tetragonal Cr1 P1 (I41md), cell parameters taken from VP by SOGGA11 (remark: doubtful) -> spin polarisation near the Fermi level 11.04 %
hexagonal Cd1 Ce1 Cu2 (P63/mmc) by DFT-PBEsol (remark: doubtful) -> spin polarisation near the Fermi level 13.39 %
monoclinic S3 Se1 Sn2 Te2 V1 (Cm) by rev-vdW-DF2 -> spin polarisation near the Fermi level 46.94 %, largest spin moment on one atom 1.068 μB
orthorhombic Au6 Pd2 Ru1 (Immm) by GAM -> spin polarisation near the Fermi level -61.17 %
PrNi5 (P6/mmm), +2.4% biaxial strain in the (0001) plane, other dimensions held by DFT-PBEsol (remark: doubtful) -> spin polarisation near the Fermi level 82.60 %, largest spin moment on one atom 1.757 μB, energy relative to the unstrained cell -30.27 meV/atom
CuAl2-type FeGe2, +2% [100] uniaxial strain by DFT-r2SCAN -> spin polarisation near the Fermi level -5.09 %, largest spin moment on one atom 2.078 μB, energy relative to the unstrained cell 3.781 meV/atom, uniaxial stress, positive in tension 4.402 GPa; vs observed: unstrained FeGe2 (I4/mcm): ordered moment = 1 μB (for Fe, 4.2 K, approximate)
NpSbTe (P4/nmm) by DFT-PBEsol -> spin polarisation near the Fermi level 91.87 %, largest spin moment on one atom 3.605 μB
orthorhombic O2 V1 (Cmcm) by DFT-r2SCAN -> spin polarisation near the Fermi level 99.88 %, largest spin moment on one atom 1.744 μB
trigonal Ag1 B2 Cl8 Ni1 (P-3m1) by DFT-PBEsol -> spin polarisation near the Fermi level -99.85 %, largest spin moment on one atom 0.884 μB
rhombohedral B2 Ba2 Co1 O6 (R-3m), (0001) in-plane biaxial strain of +2.4% by mBEEF -> spin polarisation near the Fermi level -100 %, largest spin moment on one atom 2.664 μB
hexagonal Ga1 Mn1 Nb1 (P63/mmc) by rMGGAC (remark: doubtful) -> spin polarisation near the Fermi level 11.90 %
pyrite-type MnTe2 by DFT-r2SCAN (remark: doubtful: differences from other cells or methods may come from unequal k-meshes, smearings or other settings) -> spin polarisation near the Fermi level -61.63 %
YReCo4 (F-43m) by DFT-r2SCAN -> spin polarisation near the Fermi level -74.68 %
rhombohedral Al1 Co4 Hf3 (R-3m), cell parameters taken from Hf3Ru4Al by DFT-PBEsol (remark: doubtful: two programs disagree under PBEsol) -> spin polarisation near the Fermi level 46.64 %
trigonal Mn2 Pt1 (P-3m1), at 20 GPa by DFT-PBEsol (remark: doubtful) -> spin polarisation near the Fermi level 35.79 %
hexagonal Bi2 Mn6 Ni1 (P-62m), (10-10) in-plane biaxial strain of -1% by DFT-PBEsol (remark: doubtful) -> spin polarisation near the Fermi level 20.73 %
cubic Cr4 In1 Ni1 Se8 (F-43m), under uniaxial strain of +2.25% in the [001] direction, other dimensions fixed by DFT-r2SCAN -> spin polarisation near the Fermi level -53.62 %, largest spin moment on one atom 3.097 μB, uniaxial stress, positive in tension 1.927 GPa
trigonal Cu2 Dy1 La1 Si2 (P-3m1) by DFT-HSE06 -> spin polarisation near the Fermi level -82.59 %, largest spin moment on one atom 4.774 μB
rhombohedral In3 O6 V1 (R3), spin-polarized, FM by DFT-PBEsol -> spin polarisation near the Fermi level 93.67 %, largest spin moment on one atom 1.694 μB
CuAgIrBr6 (R3), +2.4% biaxial strain in the (0001) plane by r²SCAN+D3(BJ)-ATM (remark: doubtful: the smearing may have much effect on the result) -> spin polarisation near the Fermi level -73.27 %, largest spin moment on one atom 0.374 μB
monoclinic Co1 Rh5 Sn4 Zr4 (Pm) by DFT-PBEsol -> spin polarisation near the Fermi level 4.93 %, largest spin moment on one atom 0.678 μB
cubic Fe1 Mo3 (Pm-3n), cell parameters taken from V3Fe by DFT-HSE06 -> spin polarisation near the Fermi level 1.07 %, shear modulus (Hill average) 183.0 GPa, Young's modulus (Hill average) 492.2 GPa, elastic constant C11 997.8 GPa, elastic constant C12 292.6 GPa, elastic constant C44 114.2 GPa
CaEuFe4Si4 (Cmmm) by SCAN+rVV10 -> spin polarisation near the Fermi level 2.00 %, largest spin moment on one atom 6.450 μB
rhombohedral Cr5 Fe3 Mn3 Si5 (R3m), (0001) in-plane biaxial strain of -1.5% by r²SCAN+rVV10 (remark: doubtful) -> spin polarisation near the Fermi level 27.88 %, largest spin moment on one atom 3.200 μB